Calculated properties

compound & symmetry & system & functional & remark & result \\
\hline
Ag2 In2 Sn1 & #127 & - & DFT-HSE06 & doubtful: it includes the strain energy of another functional's geometry & heat of formation 0.1 eV/atom \\
(10$\bar{1}$0)-oriented Cr1 Fe3 Nb2 surface & #194 & film thickness 4.2 Å & DFT-PBEsol & - & mean nearest-neighbor separation 2.456 Å; film thickness t from the outermost nuclear positions 2.739 Å; minimum interatomic distance 2.326 Å \\
Cr3 Mo5 N8 & #25 & neutral C$_\text{i}$, 32-atom supercell, referenced to the pure elements & DFT-PBEsol & doubtful: the cells may be in different spin or electronic states, so their differences needn't come from the stated change & formation energy E$_f$ 3.0 eV \\
Si2 Zr1 & #15 & vanadium atom occupying a zirconium lattice site, 1-in-10 replacement & r2SCAN+SOC & doubtful: it includes the strain energy of another functional's geometry & substitutional energy 2.0 eV \\